First-principles data

With HSE06 ΔSCF on r2SCAN geometries, we obtain for an In atom (neighbours O at 2.01, 2.11, 2.17, 2.19 and 2.20 Å; nearest metal In at 3.13 Å; 2.55 Å from the defect) at interstitial H (charge +1; as a hydroxyl; nearest metals In at 2.5 Å, Zn at 2.6 Å, In at 2.6 Å, Zn at 2.7 Å and Ga at 2.9 Å) in low-density non-crystalline InGaZnO4 (mass density 5.53 g/cm³) (remark: not checked against measurements; a learned potential made the glass; includes a lasting rearrangement of the glass; without the cell's charged background, about 0.2 eV higher per unit of positive charge) an EB(In 3d) − ⟨EB(In 3d, defect-free film)⟩ of 0.25 eV.

With r2SCAN+rVV10, we obtain for the reaction O-SiMe3* + SiCl4 → O-SiCl3* + SiMe3Cl (inhibitor's displacement; following O-H* + SiMe3(NMe2) → O-SiMe3* + HNMe2; the grafted Si is bonded to one O of the surface) on SiO2(101) surface (α-cristobalite) bearing 4.9 OH/nm² as single silanols (periodic surface cell, 1.63 nm²) a zero-point energy correction to the activation energy from the adsorbed state of 0.03 eV, a ZPE correction to the transition state energy, referenced to the separated reactants of 0.04 eV, a change in zero-point energy on adsorption, before reaction of 0.02 eV and a ZPE contribution to the overall reaction energy, with reactants and products both at infinite separation of 0.00 eV.